DFT results

ordered Sc0.5Al0.5N [R3m, No. 160], at 12 GPa by TPSS => calculated lowest direct bandgap 3.175 eV
ordered Ga0.25Al0.75N [C2/m, No. 12], (001) biaxial strain, ε = -1% by DFT (PBEsol) => strain energy 3.091 meV atom⁻¹, average in-plane stress (σ_xx + σ_yy)/2 (tensile > 0) -5.725 GPa
GeBr4 [I-42m, No. 121] by PBEsol+D3 => calculated energy gap 2.26 eV
ordered Cd0.2Zn0.8Te [Imm2, No. 44] by GW (G0W0@r²SCAN) => calculated lowest direct bandgap 2.188 eV
pseudobrookite Sc2TiO5 by rigid-ion Morse (force field) => K_0 177 GPa
lithium gallium selenide LiGaSe2 [P3m1, No. 156] by r2SCAN meta-GGA => hole effective mass m_h* harmonically averaged over directions 0.627 m0
yttrium indium nitride Y3InN [Pm-3m, No. 221], (001) biaxial strain, ε = +1.5% by r2SCAN meta-GGA => electrical resistivity at 300 K 26.8 μΩ·cm
calcium yttrium sulfide Ca2YS3 [P-3m1, No. 164] by DFT-LDA => enthalpy of formation -2.34 eV per atom
ordered GaSb0.75P0.25 [P-43m, No. 215], under uniaxial strain of -3% in the [111] direction by CHGNet 0.3.0 (machine-learned potential) (remark: without LO-TO splitting) => highest-frequency Γ mode without LO–TO splitting 252 1/cm
intermetallic Ta5Au [C2/m, No. 12] by r2SCAN meta-GGA => D(E) averaged from about 0.2 eV below to about 0.2 eV above E_F 0.758 states/eV per atom
InBSb2 [P-4m2, No. 115] by DFT (PBEsol) => atomic volume 25.3 Å3/atom
strontium copper lead telluride Sr2CuPbTe4 [P2/m, No. 10] by PET-OMat-S (machine-learned potential) => atomic volume 34.3 Å3/atom
hafnium tin platinum selenide HfSnPt2Se8 [P2/m, No. 10], under uniaxial strain of +2.4% in the [100] direction, other dimensions fixed by vdW-DF-cx => strain energy 4.507 meV atom⁻¹, tension-positive uniaxial stress 2.499 GPa
B11 TiAu, under uniaxial strain of +2.4% in the [001] direction, other dimensions fixed by HSE06 hybrid DFT => calculated energy gap 0.00 eV
copper bismuth telluride CuBiTe [Pmn21, No. 31] by r2SCAN meta-GGA => calculated density 8.702 g/cm3, mean distance to the closest neighbouring atom 2.708 Å, length of lattice vector a 4.106 Å, lattice parameter b 5.509 Å, length of lattice vector c 6.752 Å, average distance from the Cu site to its 6 nearest neighbors 2.738 Å
vanadium antimonide V3Sb [Pm-3n, No. 223], using the V3Ge cell parameters by PET-OMat-S (machine-learned potential) (remark: without LO-TO splitting) => highest-frequency Γ mode without LO–TO splitting 331 1/cm
Cd2HgZnTe4 [P3m1] by r2SCAN meta-GGA => conduction-band effective mass 0.06 m0
Lu2RuNi3 [R-3m], -2.4% biaxial strain in the (10-10) plane by HSE06 hybrid DFT (remark: without LO-TO splitting) => highest-frequency Γ mode without LO–TO splitting 295 1/cm
W3VCN [Imm2, No. 44] by MACE-MPA-0 (machine-learned potential) => atomic volume 12.1 Å3/atom
calcium zinc selenide CaZn3Se4 [Pm, No. 6] by DFT (PBEsol) => calculated energy gap 1.25 eV
ordered GeS0.2Se0.2Te0.6 [Cm, No. 8], (001) biaxial strain, ε = +2% by r2SCAN meta-GGA (remark: without LO-TO splitting) => highest-frequency Γ mode without LO–TO splitting 265 1/cm
InGa2AlP4 [P-42m] by DFT (PBEsol) => enthalpy of formation -0.38 eV per atom
palladium selenide PdSe2 [Pa-3, No. 205] by BEEF-vdW => enthalpy of formation -0.22 eV per atom
Cd4Hg3S6Se [R3m, No. 160] by HISS+SOC => conduction-band effective mass 0.12 m0
Rb2NbSeBr3Cl2 [Fmm2, No. 42] by DFT (PBEsol) => enthalpy of formation -1.45 eV per atom
AsSeCl [C2/m, No. 12] by optB88-vdW => atomic volume 25.3 Å3/atom
tin carbide SnC [P42/mnm, No. 136], under uniaxial strain of +1% in the [001] direction by DFT (PBEsol) (remark: doubtful) => static dielectric constant 13.2
intermetallic CaZn2Al [R-3m, No. 166] by WC => calculated energy gap 0.00 eV
InTaF6 [Fm-3m] by SCAN (remark: doubtful: it includes the strain energy of another functional's geometry) => enthalpy of formation -3.04 eV per atom
strontium platinum gallium germanide Sr2Pt2GaGe [P4mm, No. 99] by SevenNet-l3i5 (machine-learned potential) (remark: doubtful: it relaxed to a cell whose proportions differ from the given one's by over 8%) => VRH shear modulus G 12.56 GPa, polycrystalline Young's modulus (Hill) 33.70 GPa, C11 72.50 GPa, C12 32.09 GPa, C13 28.01 GPa, C33 32.43 GPa
B2 RhZn, using the RhAl cell parameters by r2SCAN meta-GGA => D(E) averaged from about 0.2 eV below to about 0.2 eV above E_F 0.573 states/eV per atom, ⟨v_F⟩ 6.121 10⁵ m/s, intraband plasma frequency ω_p (isotropic average) 7.335 eV, ρ_0λ averaged over transport directions 7.311 10⁻¹⁶ Ω m²
intermetallic SrMg6Y [P4/mmm, No. 123] by DFT (PBEsol) => D(E) averaged from about 0.2 eV below to about 0.2 eV above E_F 0.848 states/eV per atom